Simulation summary

At the HSE06 with spin-orbit coupling level, TaNb2N3 [P-6m2] shows a common logarithm of the number of conduction electrons per cubic centimetre at room temperature at the HSE06 level of 19.8.